{"formula": "Cd2Mg2Te5Zn", "sg": "I-4m2, tetragonal", "xc": "DFT-PBEsol", "volume [Å^3/atom]": 33}
{"formula": "SrMgAuSi2", "sg": "F222", "xc": "DFT-r2SCAN", "theoretical bandgap energy [eV]": 0.0}
{"formula": "AgO4ScSr2", "sg": "P4/mmm, tetragonal", "xc": "DFT-HSE06", "ΔEf [eV atom⁻¹]": -2.6}
{"formula": "Ca2O3Sr", "sg": "P-3m1, trigonal", "case": "pressurized to 4 GPa", "xc": "DFT-PBEsol", "volume [Å^3/atom]": 14}